Calculated properties

Ru thermal ALD process Ru(EtCp)2/HCOOH on Ru(10-11), doses: 10 Pa for 2 s then 100 Pa for 10 s, with 5 s purges / a mean-field microkinetic model on optB88-vdW//rev-vdW-DF2 (worse than guessing on published processes) (remark: this model missed its lab check; the model has no sink for the precursor's carbon, so any that stays limits growth; self-limited growth) / net Ru growth per cycle (400 °C) 0.89 atoms/nm²
thermal ALD of RuAl on Al-terminated RuAl(100) from RuCp2, then Al(CH3CH(CH2)CH3)3, doses: 10 Pa for 2 s then 100 Pa for 10 s, with 5 s purges / a mean-field microkinetic model on optB88-vdW//rev-vdW-DF2 (worse than guessing on published processes) (remark: this model missed its lab check; the model has no sink for the precursor's carbon, so any that stays limits growth; the cycles deposit an excess of the co-reactant's metal, off the film's composition; the co-reactant alone keeps depositing its own metal) / net Ru growth per cycle (400 °C) 0.32 atoms/nm²